{"formula": "bilayer YTe3", "xc": "r2SCAN+rVV10", "remark": "this method failed a lab check: work of separation", "work of separation [J/m²]": 0.375}
{"formula": "I-42d ZnGeAs2(101) on P63/mmc InGaO3(11-20)", "xc": "r2SCAN+rVV10", "work of separation [J/m²]": 1.04, "shortest distance across [Å]": 1.92, "interface dipole [eV]": 0.442}
{"formula": "Fm-3m SrCl2(110)/Fddd Sc2Se3(001) interface", "xc": "r2SCAN+rVV10", "work of separation [J/m²]": 0.529, "shortest distance across [Å]": 2.50, "interface dipole [eV]": -0.742}
{"formula": "P4/mmm TiAl(001)/Ia-3 In2O3(110) interface", "xc": "r2SCAN+rVV10", "remark": "this method failed a lab check: work of separation", "work of separation [J/m²]": 4.63}
{"formula": "Fm-3m SrS(100)/I-42d AgGaS2(101) interface", "xc": "r2SCAN+rVV10", "work of separation [J/m²]": 0.576, "shortest distance across [Å]": 2.49, "interface dipole [eV]": -1.57}
{"formula": "Fm-3m PtIn2(111)/P6_3/mmc GaS(0001) interface", "xc": "r2SCAN+rVV10", "remark": "this method failed a lab check: work of separation", "work of separation [J/m²]": 0.350}
{"formula": "Pm-3m TaIr3(110)/F-43m BAs(110) interface", "xc": "r2SCAN+rVV10", "remark": "this method failed a lab check: work of separation", "work of separation [J/m²]": 3.93}
{"formula": "Ru(0001) on N-ended TaN(11−21) (ε-TaN structure)", "xc": "r2SCAN+rVV10", "work of separation [J/m²]": 3.43, "work of adhesion (at most twice the metal's surface energy) [J/m²]": 3.43, "contact angle [degrees]": 86.8, "spacing [Å]": 1.29}
{"formula": "I4/mmm Y2BiO2(001)/P6_3mc ZnO(11-20) interface", "xc": "r2SCAN+rVV10", "remark": "this method failed a lab check: work of separation", "work of separation [J/m²]": 2.50}
{"formula": "R-3c GaF3(01-12)/Pbca HfO2(001) interface, lattice match 2", "xc": "r2SCAN+rVV10", "work of separation [J/m²]": 1.87, "shortest distance across [Å]": 1.90, "interface dipole [eV]": 1.64}
{"formula": "F-43m AlP(110)/P31c Si3N4(10-10) interface", "xc": "r2SCAN+rVV10", "work of separation [J/m²]": 1.84, "shortest distance across [Å]": 1.88, "interface dipole [eV]": 1.01}
{"formula": "Re(0001)/HfC(001) (rock salt type) stack", "xc": "r2SCAN+rVV10", "work of separation [J/m²]": 3.67, "work of adhesion (at most twice the metal's surface energy) [J/m²]": 3.67, "contact angle [degrees]": 81.6, "spacing [Å]": 2.28}
{"formula": "Fm-3m CaF2(111)/Fm-3m CaO(100) interface", "xc": "r2SCAN+rVV10", "work of separation [J/m²]": 0.704, "shortest distance across [Å]": 2.32, "interface dipole [eV]": 0.578}
{"formula": "P6_3/mmc Be(10-10)/Pnma Mg2SiO4(100) interface", "xc": "r2SCAN+rVV10", "remark": "this method failed a lab check: work of separation", "work of separation [J/m²]": 1.02}
{"formula": "Cmcm SrSn(010) on Fm-3m MgO(100)", "xc": "r2SCAN+rVV10", "remark": "this method failed a lab check: work of separation", "work of separation [J/m²]": 0.465}
{"formula": "Pm-3m KZnF3(100)/Pm-3m BaZrO3(100) interface", "xc": "r2SCAN+rVV10", "work of separation [J/m²]": 2.42, "shortest distance across [Å]": 1.91, "interface dipole [eV]": 1.61}